Simulation summary

compound; symmetry; case; theory; shortest Gd–Si bond length, q = +1 [Å]; off-centre displacement of the Gd atom at charge +1 [Å]; shortest Gd–Si bond length, q = 0 [Å]; off-centre displacement of the Gd atom at charge 0 [Å]; shortest Gd–Si bond length, q = -1 [Å]; off-centre displacement of the Gd atom at charge -1 [Å]
GeSi3; P-4m2; Gd on Ge's site, an ordered alloy; DD-RSH-CAM; 2.72; 0.98; 2.76; 0.96; 2.77; 1.00